DFT results

crystal  space group  system  method  remark  formation energy [eV]
HfSSe  P3m1  neutral Hf vacancy, 27-atom cell, from the pure elements  PBE+D3(BJ)  -  7.11
PdPtTe₂Se₂  P3m1  neutral Pt-site vacancy (V_Pt), relative to the pure elements, supercell of 24 atoms  DFT-PBE  doubtful: it includes the strain energy of another functional's geometry  1.42
KAuF₄  I4/mcm  neutral F-site vacancy (V_F), relative to the pure elements, supercell of 24 atoms  PBE+D3(BJ)  -  2.94
WMoSe₄  C2/m  neutral Se self-interstitial (Seᵢ), relative to the pure elements, supercell of 24 atoms  revTPSS  doubtful: it includes the strain energy of another functional's geometry  3.11
SnSi4C5  R3m  neutral C vacancy (site 5 of 5), 30-atom cell, from the pure elements  MACE-MPA-0+D3(BJ) (machine-learned potential)  -  -0.66
TaNb₄N₅  P6̄m2  neutral Ta-site vacancy (V_Ta), relative to the pure elements, supercell of 40 atoms  DFT-PBEsol  -  3.92
HfTaSi2  R-3m  neutral Ta vacancy, 28-atom cell, from the pure elements  PET-OMat-S (machine-learned potential)  -  1.55
4H-NbSe2  P-6m2  neutral Se vacancy (site 1 of 4), 36-atom cell, Se-rich  PBE+D3(BJ)  -  2.78
W₄GeSi₇  Amm2  neutral Si-site vacancy (V_Si) (site 4 of 5), relative to the pure elements, supercell of 36 atoms  DFT-PBEsol  -  2.71
SiGe  Pmma  neutral Si-on-Ge antisite, 32-atom cell, Ge-rich  SevenNet-l3i5 (machine-learned potential)  -  0.04
Mg₂Zn₃S₅  Cm  neutral Zn-site vacancy (V_Zn) (site 2 of 3), relative to the pure elements, supercell of 30 atoms  SevenNet-0 (machine-learned potential)  -  3.77
Ti3Sn  Pm-3m  neutral Ti-on-Sn antisite, 32-atom cell, Sn-rich  DFT-PBEsol  -  1.57
α-quartz SiO2  P3221  neutral Si vacancy, 27-atom cell, O-rich  DFT-PBE  -  7.56
inverse Heusler Mn₂RuSi  -  neutral Ru on the Mn site (Ru_Mn) (next to 4 Mn and 4 Si), relative to the pure elements, supercell of 32 atoms  PET-OMat-S (machine-learned potential)  -  -0.33
Ge₄Si  C2/m  neutral Si-site vacancy (V_Si), germanium-rich, 30 atoms/cell  PET-OMat-S (machine-learned potential)  -  2.65
W2Se3Te  P3m1  neutral Se-on-Te antisite, 24-atom cell, from the pure elements  rev-vdW-DF2  -  -0.91
Cs₄HfZrI₁₂  R3̄m  neutral Cs-site vacancy (V_Cs) (site 1 of 2), relative to the pure elements, supercell of 36 atoms  PET-OMat-S (machine-learned potential)  -  3.52
In2AlGaO6  R3  neutral Ga vacancy, 40-atom cell, from the pure elements  DFT-PBE  -  8.42
TaWN₂  P3m1  neutral N-site vacancy (V_N) (next to 4 W), 32-atom supercell at +0.8% equibiaxial strain parallel to (0001), pure elements as reservoirs  PET-MAD-S 1.6 (machine-learned potential)  -  1.23
Li₄Na₂HgPb  P4/mmm  neutral Na on the Pb site (Na_Pb), relative to the pure elements, supercell of 32 atoms  PET-OMat-S (machine-learned potential)  -  1.39
SnSiO₄  Cmmm  neutral Si-site vacancy (V_Si), relative to the pure elements, supercell of 24 atoms  MACE-MPA-0+D3(BJ) (machine-learned potential)  -  13.44
MgCu₂O₄  C2/c  neutral Mg-site vacancy (V_Mg), relative to the pure elements, supercell of 28 atoms  PET-OMat-S (machine-learned potential)  -  8.22
TaNbO₅  Pmm2  neutral Nb on the Ta site (Nb_Ta), relative to the pure elements, supercell of 28 atoms  DFT-PBEsol  -  0.70
antifluorite Na₂S  Fm3̄m  neutral S self-interstitial (Sᵢ), sodium-rich, 48 atoms/cell  DFT (LDA)  doubtful: it includes the strain energy of another functional's geometry  3.86
Cu3Al  Pmmn  neutral Al vacancy, 32-atom cell, Al-rich  SevenNet-0 (machine-learned potential)  -  1.89
rock-salt ScAs  Fm-3m  neutral As vacancy, 32-atom cell, Sc-rich  DFT-r2SCAN  -  0.23
ZnSiAs₂  I2₁2₁2₁  neutral Zn-site vacancy (V_Zn), -1% biaxial strain in the (100) plane of the ordered structure, 32-atom supercell, referenced to the pure elements  PET-OMat-S (machine-learned potential)  -  1.66
GeSi₂  C2/m  neutral Ge-site vacancy (V_Ge), -3% biaxial strain in the (001) plane (cubic {311}), 36-atom supercell, Ge-rich conditions  PET-MAD-S 1.6 (machine-learned potential)  -  3.13
SnGeO4  Cmmm  neutral O vacancy (next to 2 Ge and 1 Sn), 24-atom cell, from the pure elements  MACE-MPA-0 (machine-learned potential)  -  3.69
GeSi4  C2/m  neutral Si vacancy (site 2 of 4), 30-atom cell, Si-rich  MACE-MPA-0 (machine-learned potential)  -  2.27
InGa₅Al₂N₈  I4̄m2  neutral Ga-site vacancy (V_Ga) (site 1 of 2), relative to the pure elements, supercell of 32 atoms  SevenNet-l3i5+D3(BJ) (machine-learned potential)  -  7.60
ZrTiSi₄  Amm2  neutral Si-site vacancy (V_Si) (site 1 of 4), relative to the pure elements, supercell of 30 atoms  DFT-PBEsol  -  1.21